DFT results

crystal; symmetry; theory; cell volume per atom [Å3/atom]
CoPd₂Hg intermetallic; I4/mmm; PBEsol; 14.8